DFT results

Q: What does DFT (PBEsol) give for Ga₅AlN₂P₄ (Cm, #8) (-3% axial strain along [010] at fixed cross-section)?
A: The mean NN distance is 2.111 angstrom, the shortest N–neighbor distance in the first coordination shell is 1.963 angstrom and the largest N–ligand distance in the first coordination shell is 2.044 angstrom.

Q: What does DFT (PBE) give for CuSnZn₂O₄ (C2/m, #12) ((001) plane strained biaxially by +1.5%, remaining dimensions unchanged)?
A: The mean NN distance is 1.963 angstrom, the shortest Sn–neighbor distance in the first coordination shell is 2.142 angstrom and the largest Sn–ligand distance in the first coordination shell is 2.151 angstrom.

Q: What does PBE+D3(BJ) give for HfSSe (P3m1) (+1.5% shear strain between [1-100] and [11-20])?
A: The mean NN distance is 2.578 angstrom, the shortest Se–neighbor distance in the first coordination shell is 2.664 angstrom and the largest Se–ligand distance in the first coordination shell is 2.678 angstrom.

Task: estimate the DFT (PBEsol) result for MgIr2O4 (Fd-3m) (+3% biaxial strain in the (001) plane, other dimensions held).
Answer: mean NN distance 2.095 angstrom, shortest O–neighbor distance in the first coordination shell 2.091 angstrom and largest O–ligand distance in the first coordination shell 2.121 angstrom

Task: estimate the DFT (PBE) result for La₂PbSnO₆ (R3̄, #148) (at the lattice parameters of La₂PbTiO₆).
Answer: mean NN distance 2.163 angstrom and mean Sn-site bond distance (CN = 6) 2.070 angstrom

Q: What does DFT (PBE) give for AlBN₂ (P3m1, #156) (shear strain of +1.5% between the [11̄00] and [112̄0] directions)?
A: The mean NN distance is 1.643 angstrom, the shortest B–neighbor distance in the first coordination shell is 1.523 angstrom and the largest B–ligand distance in the first coordination shell is 1.523 angstrom.

Task: estimate the PBE+D3(BJ) result for InGaSe₂ (R3m, #160) ((0001) plane strained biaxially by +3%, remaining dimensions unchanged).
Answer: mean NN distance 2.602 angstrom, shortest Se–neighbor distance in the first coordination shell 2.556 angstrom and largest Se–ligand distance in the first coordination shell 2.658 angstrom

Task: estimate the rev-vdW-DF2 result for SnPbSTe (Pmn2₁, #31) ((010) plane strained biaxially by -3%, remaining dimensions unchanged).
Answer: mean NN distance 2.856 angstrom, shortest Pb–neighbor distance in the first coordination shell 2.705 angstrom and largest Pb–ligand distance in the first coordination shell 2.913 angstrom

Q: What does r2SCAN meta-GGA give for Co₂Ni₂SiGe₃ (Pm, #6) (at the lattice parameters of Pd₂Ni₂SiGe₃)?
A: The mean NN distance is 2.371 angstrom and the mean Co-site bond distance (CN = 10) is 2.609 angstrom.

Q: What does DFT (PBE) give for Ti₃AlN₄ (C2/m, #12) (at the lattice parameters of Sc₃AlN₄)?
A: The mean NN distance is 2.162 angstrom and the mean Ti-site bond distance (CN = 6) is 2.233 angstrom.

Q: What does DFT (PBEsol) give for a two-dimensional crystal of WMoSe₄ (εyy = +3.6%, other strain components zero, y in-plane and ⊥ shortest lattice vector)?
A: The mean NN distance is 2.523 angstrom, the distance between the outermost atomic planes is 3.295 angstrom, the shortest W–neighbor distance in the first coordination shell is 2.526 angstrom and the largest W–ligand distance in the first coordination shell is 2.542 angstrom.

Task: estimate the DFT (PBEsol) result for CuSe (P6₃mc, #186).
Answer: mean NN distance 2.333 angstrom, a 3.727 angstrom, lattice constant c 6.540 angstrom and mean Cu-site bond distance (CN = 4) 2.343 angstrom

Task: estimate the r2SCAN meta-GGA result for VWO₄ (I4̄m2, #119).
Answer: mean NN distance 1.935 angstrom, a 3.870 angstrom, lattice constant c 8.265 angstrom and mean V-site bond distance (CN = 6) 1.974 angstrom

Task: estimate the PBE+D3(BJ) result for 1T'-TaTe₂ (+2% axial strain along [100] at fixed cross-section).
Answer: mean NN distance 2.744 angstrom, shortest Ta–neighbor distance in the first coordination shell 2.674 angstrom and largest Ta–ligand distance in the first coordination shell 2.899 angstrom

Q: What does DFT (PBE) give for Cd₅S₃Se₂ (Cm, #8) ((001) plane strained biaxially by +3%, remaining dimensions unchanged)?
A: The mean NN distance is 2.635 angstrom, the shortest Cd–neighbor distance in the first coordination shell is 2.610 angstrom and the largest Cd–ligand distance in the first coordination shell is 2.744 angstrom.

Q: What does DFT (PBEsol) give for a two-dimensional crystal of BaSb₂Te₄?
A: The mean NN distance is 3.111 angstrom, the distance between the outermost atomic planes is 11.62 angstrom, the a is 4.384 angstrom and the mean Ba-site bond distance (CN = 6) is 3.394 angstrom.